LuHf2IrGeAs (Pmmn, orthorhombic) / r²SCAN / atomic volume: 19.7 Å^3/atom